First-principles data

Compound; Symmetry; System; Theory; Remark; Result
Si0.5Ge0.5(100), with OH on each dimer's Si and H on its Ge, on alternate sides of the row; -; "surface Si atom (bonded to O, Si and Ge, and to F of the adsorbate; 1.5 Å below the adsorbate-free surface's top heavy atom) beside reacted XeF2 (split into Xe (with no bond to the surface), F (on Ge) and F (on Si)), coverage 0.82 per nm²"; r2SCAN+rVV10; "one random arrangement of the alloy; other products may be lower"; "length of the Si–O bond 1.64 Å; internuclear distance of the silicon-silicon bond 2.35 Å; length of the Si–Ge bond 2.37 Å; Si–F bond length to the adsorbate 1.61 Å"
θ-Al2O3; C2/m; Ga on Al's site next to Si on Al's site, charge -1, C1 symmetry; DFT (r2SCAN); -; "d_min(Si–O) at the defect 1.650 Å; total spin magnetic moment 0 μ_B"
TMS-functionalized α-cristobalite SiO2(101) with 2.4 O-TMS and 2.4 OH per nm²; -; "surface Si atom (bonded to O and 2 C, and to O of the adsorbate; 1.2 Å below the adsorbate-free surface's top heavy atom) beside reacted trifluoroacetylacetone (enol) (turned into C6H8F3O2 (with CH3 from the slab, on Si)), 0.61 nm⁻² coverage"; r2SCAN+rVV10; "one of several forms of this termination; other products may be lower"; "length of the Si–O bond 1.65 Å; d_min(Si–C) 1.84 Å; longest Si-C bond distance 1.85 Å; Si–O bond length to the adsorbate 1.66 Å"